Computed values

Formula  Symmetry  Case  Functional  Remark  Result  lab value
Zn6S2Te3Se  P1  under 1 GPa  r2SCAN  -  hole mass (harmonic mean over directions) 0.329 m_e  -
CdPbSSe  R3m  -  LDA  -  hole mass (harmonic mean over directions) 0.637 m_e  -
C10H24Cu2N4O8  P-1  under 0.5 GPa  HSE06+D3(BJ)  not the ground state; doubtful  hole mass (harmonic mean over directions) 2.638 m_e  -
Na2MgH4  I4/mmm  -  TASK  doubtful  hole mass (harmonic mean over directions) 1.213 m_e  -
Cs2NaCoC6N6  Fm-3m  -  PBEsol  doubtful  hole mass (harmonic mean over directions) 4.388 m_e  -
ordered CdS0.6Te0.4  Imm2  biaxially strained by +1.5% in the (010) plane  PBEsol  doubtful: the gap is so narrow that the bands may be inverted  hole mass (harmonic mean over directions) 0.412 m_e  -
chalcopyrite-type zinc silicon phosphide  -  biaxially strained by +1.6% in the (001) plane  r2SCAN  -  hole mass (harmonic mean over directions) 0.281 m_e; energy relative to the unstrained cell 4.339 meV/atom; mean in-plane stress, positive in tension 2.248 GPa  unstrained ZnSiP2 (I-42d): hole mass = 0.4 m_e (300 K, Hall effect)
YSc6InN8  C2/m  biaxially strained by +3% in the (001) plane  r2SCAN  -  hole mass (harmonic mean over directions) 0.423 m_e; energy relative to the unstrained cell 25.45 meV/atom; mean in-plane stress, positive in tension 10.91 GPa  -
N3Cl  Cmc21  at 4 GPa  r2SCAN+D3(BJ)  -  hole mass (harmonic mean over directions) 5.404 m_e  -
C6H10S2  P21/c  -0.75% biaxial strain in the (001) plane  r2SCAN+D3(BJ)  -  hole mass (harmonic mean over directions) 1.382 m_e  -
P4S9 (tetraphosphorus nonasulfide)  P21/c  under uniaxial strain of -1% in the [100] direction  r2SCAN+D3(BJ)  doubtful  hole mass (harmonic mean over directions) 2.784 m_e  -
GaO (gallium monoxide)  Imm2  -  mBJ  doubtful  hole mass (harmonic mean over directions) 0.748 m_e  -
PbCu3InS4  Ama2  -  PBEsol  -  hole mass (harmonic mean over directions) 0.584 m_e; median energy of the optical transitions 3.279 eV  -
KRuF6  R-3  -  vdW-DF-cx  -  hole mass (harmonic mean over directions) 5.518 m_e; largest spin moment on one atom 1.967 μB  -
CsRbK2Sr4Bi4  I4mm  biaxially strained by +1.6% in the (001) plane  GLLB-SC  -  hole mass (harmonic mean over directions) 0.972 m_e  -
In5Ga3Se7S  P3m1  -  r2SCAN-L  -  hole mass (harmonic mean over directions) 0.381 m_e  -
MgB4 (magnesium tetraboride)  Pnma  ε_biax = +3.6% in the (001) plane, all other strains zero  MS-PBEl  doubtful: the gap is so narrow that the bands may be inverted  hole mass (harmonic mean over directions) 0.192 m_e  -
Mg2Zn3S2Te3  R3m  -  r2SCAN  -  hole mass (harmonic mean over directions) 0.330 m_e  -
C3H3IO2  Cmce  under 0.5 GPa  r2SCAN+rVV10  doubtful  hole mass (harmonic mean over directions) 2.735 m_e  -
AlGaV2O8  Cm  -  r2SCAN  doubtful: two programs disagree under PBEsol  hole mass (harmonic mean over directions) 2.541 m_e  -
SrCrO4 (strontium chromate)  Pnma  -  r2SCAN  doubtful  hole mass (harmonic mean over directions) 2.381 m_e  -
Cd3Zn5Se4Te4  R3m  -  r2SCAN  -  hole mass (harmonic mean over directions) 0.308 m_e  -
Ag2Li2TiS4  Cm  -  PBEsol  doubtful  hole mass (harmonic mean over directions) 2.526 m_e  -
Rb2ZnSnTe4  I-42m  -  r2SCAN  -  hole mass (harmonic mean over directions) 0.705 m_e  -